Computed values

SnTi3S8 in P-4m2, 10 GPa / DFT (PBEsol) / computed band-gap energy 0.00 eV
ZrN in P63/mmc, +1.6% biaxial strain in the (0001) plane, other dimensions held / WC (remark: doubtful) / average electron speed at the Fermi level 4.606 10⁵ m/s
monoclinic BaBiO3 in C2/m, +2% biaxial strain in the (100) plane / DFT (PBE) / lattice parameter a 10.74 Å / b-axis length 6.338 Å / c-axis lattice parameter 6.388 Å / density 7.468 g cm⁻³ / mean NN distance 2.301 Å / smallest first-neighbour distance of oxygen 2.148 Å; vs experiment: BaBiO3 (perovskite, C2/m): a = 4.354 Å (pseudo-cubic cell parameter of monoclinic crystal, powder x-ray diffraction, on the paper's own axes); unstrained BaBiO3 (orthorhombic): density = 7.88 g/cm³
Sc2Cd3SnO8 in Cm, +3% uniaxial strain along [001] / r2SCAN meta-GGA / directionally averaged hole effective mass (harmonic mean) 4.056 mₑ / elastic strain energy 3.758 meV atom⁻¹ / longitudinal stress in uniaxial tension (+) or compression (−) 3.091 GPa
ZrSiC2 in R3m, under biaxial strain of +2.4% in the (0001) plane / DFT (PBEsol) / strain component in the direction normal to (0001) -1.313 %
ordered AlIn0.5Ga0.5O3 in P-3m1, lattice parameters set to Sc2InGaO6 values / DFT-LDA / mean NN distance 2.011 Å / average distance from the Al site to its 5 nearest neighbors 1.956 Å
Ni3Pd3FeMn in Pmmm, +2.4% [010] uniaxial strain, lateral dimensions fixed / r2SCAN meta-GGA / magnetic moment 1.30 μ_B/atom
ordered In0.25Ga0.75Te0.25Se0.75 in P3m1 / HSE03 / computed band-gap energy 0.81 eV